| crystal | space group | case | theory | remark | gallium-69 contact hyperfine constant [MHz] | anisotropic part (A∥ − a_iso)/2 of the ⁶⁹Ga hyperfine interaction [MHz] |
|---|---|---|---|---|---|---|
| GaN (gallium mononitride) | - | Fe–vacancy defect pair (Fe_Ga–V_N), charge +3, spin 5/2, about C3v symmetry, nucleus: Ga with 4 N at 1.91 to 2.00 Å and 1 Fe at 2.71 Å, 2.71 Å from the atom with the most spin, mean of 3 alike | HSE06 hybrid DFT | the isotropic part lacks core polarization | 1.97 | 0.94 |
| beta-Ga2O3 | C2/m | N on O's site next to interstitial H, charge +1, spin 1/2, on the O site with 3 Ga at a mean 1.87 Å, about C1 symmetry, nucleus: Ga with 3 O at 1.83 to 1.87 Å and 1 N at 1.89 Å, 1.89 Å from the atom with the most spin | DD-PBE0 on HSE06 geometries | this charge is never the stable one; the isotropic part lacks core polarization | -121 | 2.84 |